DFT results

- C22H18CuEr2N2O18 (P-1): r2SCAN+rVV10 shifted to the HSE06 gap refractive index at long wavelengths 1.68, electronic permittivity 2.82, refractive index at 589 nm 1.70, birefringence at long wavelengths 0.220, birefringence at 589 nm 0.238, Abbe number 39
- CaPtAl2 (Cmcm): r²SCAN shear modulus 45.8 GPa, Young's modulus 112 GPa, Poisson ratio 0.23, density 6.01 g/cm³, hydrostatic bulk modulus 63.4 GPa, universal anisotropy index 0.72